{"compound": "InGaZnO4 in the amorphous phase", "system": "O atom (bonded to 3 Ga; 3.83 Å from the defect) at an O vacancy (charge +2; the missing O was bonded to 1 In and 2 Ga; nearest metals Ga at 1.9 Å, Ga at 2.2 Å, In at 2.3 Å, Zn at 2.8 Å and Zn at 2.9 Å)", "method": "HSE06 on r2SCAN geometries", "remark": "such values missed their lab check; a learned potential made the glass", "quadrupole coupling C_Q of ¹⁷O [MHz]": 5.14}
{"compound": "diamond cubic silicon", "space_group": "Fd-3m", "system": "substitutional iron, μ_tot(q = 0) = 4 μB, μ_tot(q = -1) = 5 μB", "method": "HISS", "remark": "the spin is unsure; from an extrapolated curve; such barriers missed their lab check, and real ones can be far lower", "classical capture barrier from the configuration-coordinate curves (hole capture at charge -1) [eV]": 0.61}